Computed values

dimer-reconstructed Si(100)-(2×1) surface with each dimer atom capped by one Cl, etch step (*O)2(*SiCl)SiCl + Cl(g) → (*O)2SiCl2 + *SiCl• (Cl• breaking the Si-Si dimer bond; O inserted in two of its back bonds), 1.18 nm² cell by r2SCAN+rVV10 => Si-Cl separation at the saddle point (bond formed in the reaction) 2.60 Å, Si-Si interatomic distance at the saddle point, a bond the reaction breaks 2.44 Å, lower bound on the imaginary-mode wavenumber of the transition state 243 cm-1